DFT-r2SCAN predicts that V4ReGaC4 (space group P-6m2) has a density of 8.18 g/cm³, an energy above competing phases of 32 meV/atom, a cohesive energy of 6.43 eV/atom and a states at Fermi level of 0.46 per eV per atom.
DFT-PBE predicts that Ni3PtS4 (space group P4_2/m) has a density of 6.75 g/cm³, an energy above competing phases of 31 meV/atom, a cohesive energy of 4.37 eV/atom and a states at Fermi level of 0.12 per eV per atom.
DFT-PBE predicts that Cs6TlTe2 (space group Immm) has a density of 3.60 g/cm³, an energy above competing phases of 67 meV/atom and a cohesive energy of 1.89 eV/atom.
DFT-r2SCAN gives Mn2FeB2 (space group P4/mbm) a density of 6.97 g/cm³, an energy above competing phases of 37 meV/atom, a cohesive energy of 5.04 eV/atom and a states at Fermi level of 0.52 per eV per atom.